r2SCAN on HSE06 geometries gives the F_i-Al_Ga associate in wurtzite gallium nitride (charge 0, spin 1/2, about Cs symmetry, nucleus: Ga with 4 N at 1.88 to 1.95 Å, 1.88 Å from the atom with the most spin) (remark: this charge is never the stable one) a nuclear quadrupole coupling constant (NQCC) of gallium-69 of 18.3 MHz and a net spin within the atom's Voronoi cell of -0.006 electrons. DD-PBE0 on HSE06 geometries gives the Mo_Ga defect in β-gallium oxide (C2/m, monoclinic) (charge 0, spin 3/2, on the Ga site with 6 O at a mean 2.00 Å, about Cs symmetry, nucleus: Ga with 4 O at 1.82 to 1.86 Å, 3.4 Å from the atom with the most spin, mean of 2 alike) a nuclear quadrupole coupling constant (NQCC) of gallium-69 of 18.6 MHz and a net spin within the atom's Voronoi cell of 0.004 electrons.